Compound & Symmetry & System & Functional & Remark & Result \\
\hline
CdGaInSe2Te2 & C2 & [001] axis strained by +2.4%, remaining dimensions unchanged & r2SCAN+SOC & - & E_strain 2.474 meV per atom; applied uniaxial stress (σ > 0 for tension) 1.032 GPa \\
GeIn2Te & I-42d & +1.6% isotropic strain within the (001) plane & SG4 & - & E_strain 2.476 meV per atom; ⟨σ∥⟩ (tension positive) 0.791 GPa \\
Bi2Na2O2SSe & P4mm & [001] axis strained by +1.5%, remaining dimensions unchanged & OFR2 & - & E_strain 0.956 meV per atom; applied uniaxial stress (σ > 0 for tension) 1.405 GPa \\
PbBrI & P21/m & -2% biaxial strain in the (100) plane & rVV10 & - & E_strain 2.676 meV per atom; ⟨σ∥⟩ (tension positive) -0.550 GPa \\
K3Rb3S2Se3Te & R3 & uniaxially strained by -0.75% along [1-100] & PET-OMat-S (machine-learned potential) & - & E_strain 0.130 meV per atom; applied uniaxial stress (σ > 0 for tension) -0.145 GPa \\
As3In6NP2 & P3m1 & +2% isotropic strain within the (0001) plane & N12 & - & E_strain 7.418 meV per atom; ⟨σ∥⟩ (tension positive) 2.433 GPa \\
CaZrIr2 & P4/mmm & -1.5% biaxial strain in the (001) plane & r2SCAN meta-GGA & - & E_strain 7.013 meV per atom; ⟨σ∥⟩ (tension positive) -3.874 GPa \\
Ga7InS2Se6 & P3m1 & uniaxially strained by +1% along [11-20] & rVV10 & - & E_strain 0.590 meV per atom; applied uniaxial stress (σ > 0 for tension) 0.713 GPa \\
HKRb2Te & P4/mmm & uniaxially strained by +3% along [100] & r2SCAN+D3(BJ)-ATM & - & E_strain 3.065 meV per atom; applied uniaxial stress (σ > 0 for tension) 0.969 GPa \\
YPd2Ge2 & I4/mmm & +1% uniaxial strain along [100] & PET-OMat-S (machine-learned potential) & - & E_strain 0.490 meV per atom; applied uniaxial stress (σ > 0 for tension) 0.881 GPa \\
AgCuIn2Ni2 & P3m1 & -3% isotropic strain within the (11-20) plane & DFT (PBEsol) & doubtful & E_strain 18.00 meV per atom \\
AlGa5N2P4 & P3m1 & -0.8% isotropic strain within the (11-20) plane & r2SCAN meta-GGA & - & E_strain 1.396 meV per atom; ⟨σ∥⟩ (tension positive) -1.722 GPa \\
ilmenite-type CaO3Sn & - & +2% isotropic strain within the (0001) plane & DFT-LDA & - & E_strain 9.809 meV per atom; ⟨σ∥⟩ (tension positive) 5.914 GPa \\
As3Cs2K2Mg4Sb & I4mm & +1.5% isotropic strain within the (001) plane & r2SCAN meta-GGA & - & E_strain 2.251 meV per atom; ⟨σ∥⟩ (tension positive) 0.764 GPa \\
AlB2 & P6/mmm & uniaxially strained by +1% along [0001] & MACE-MPA-0 (machine-learned potential) & - & E_strain 0.716 meV per atom; applied uniaxial stress (σ > 0 for tension) 2.708 GPa \\
AsGa3InPSb2 & Pmm2 & uniaxially strained by -3% along [001] & DFT-LDA & - & E_strain 4.417 meV per atom; applied uniaxial stress (σ > 0 for tension) -1.714 GPa \\
ilmenite-type ZnSiO3 & R-3 & -1.5% uniaxial strain along [1-100] & MS1 & doubtful: the cell isn't fully relaxed & E_strain 2.261 meV per atom; applied uniaxial stress (σ > 0 for tension) -4.866 GPa \\
K3O4V & I-42m & +2% isotropic strain within the (001) plane & PET-OMat-S (machine-learned potential) & - & E_strain 1.230 meV per atom; ⟨σ∥⟩ (tension positive) 0.324 GPa \\
K2Li2Se4Ti & C222 & strained +2.25% in shear between [100] and [001] & r2SCAN meta-GGA & - & E_strain 0.543 meV per atom; shearing stress (τ) 0.284 GPa \\
SiC & Imm2 & +1.5% biaxial strain in the (010) plane & DFT (PBEsol) & - & E_strain 6.726 meV per atom; ⟨σ∥⟩ (tension positive) 6.733 GPa \\
MgO3Si post-perovskite & Cmcm & uniaxially strained by +2% along [010] & WC & - & E_strain 3.822 meV per atom; applied uniaxial stress (σ > 0 for tension) 7.330 GPa \\
AuCdCsSe2 & Cmme & -1.5% isotropic strain within the (001) plane & PET-OMAD-S (machine-learned potential) & - & E_strain 1.097 meV per atom; ⟨σ∥⟩ (tension positive) -0.402 GPa \\
Ruddlesden-Popper Ba2O4Zr & I4/mmm & uniaxially strained by +1% along [100] & rigid-ion Morse (force field) & - & E_strain 1.246 meV per atom; applied uniaxial stress (σ > 0 for tension) 2.308 GPa \\
GaAlP2 & P-4m2 & +0.5% biaxial strain in the (001) plane & TPSS & - & E_strain 0.407 meV per atom; ⟨σ∥⟩ (tension positive) 0.642 GPa \\
3C-Ag & - & uniaxially strained by -1% along [110] & PET-MAD-S 1.6 (machine-learned potential) & - & E_strain 0.502 meV per atom; applied uniaxial stress (σ > 0 for tension) -0.938 GPa \\
AgCuS6Sc2Sn2 & Cm & [100] axis strained by +2%, remaining dimensions unchanged & DFT (PBEsol) & - & E_strain 1.386 meV per atom; applied uniaxial stress (σ > 0 for tension) 1.070 GPa \\
ε-InSe & - & uniaxially strained by +0.8% along [0001] & r2SCAN+D3(BJ) & - & E_strain 0.155 meV per atom; applied uniaxial stress (σ > 0 for tension) 0.208 GPa \\
Al5P3Sb2 & R3m & -4.5% biaxial strain in the (10-10) plane & HSE06 hybrid DFT & - & E_strain 48.09 meV per atom; ⟨σ∥⟩ (tension positive) -7.597 GPa \\
CaHMgP & R-3m & +2% biaxial (11-20) strain at constant perpendicular cell length & r2SCAN meta-GGA & - & E_strain 5.602 meV per atom; ⟨σ∥⟩ (tension positive) 2.320 GPa \\
orthorhombic GeN2Zn & - & +0.75% isotropic strain within the (001) plane & MACE-MPA-0 (machine-learned potential) & - & E_strain 1.602 meV per atom; ⟨σ∥⟩ (tension positive) 2.851 GPa \\
Cl3FRb2V & Immm & uniaxially strained by +2.4% along [001] & CHGNet 0.3.0 (machine-learned potential) & not the ground state & E_strain 0.899 meV per atom; applied uniaxial stress (σ > 0 for tension) 0.410 GPa \\
HP-Bi2O3 & - & +1.6% biaxial (0001) strain at constant perpendicular cell length & PET-OMat-S (machine-learned potential) & - & E_strain 2.056 meV per atom; ⟨σ∥⟩ (tension positive) 1.164 GPa \\